Computed values

| Formula | Space group | System | Theory | Remark | Relaxation volume at charge -1, Fermi level at the top of the valence band [Å^3] | Relaxation volume in charge state -1 with the Fermi level at the conduction band minimum [Å^3] |
|---|---|---|---|---|---|---|
| α-aluminum oxide | R-3c | Ni(Al) center, lowest-energy structure taken separately for each charge | DD-r²SCAN | not checked against measurements | 4.8 | -3.3 |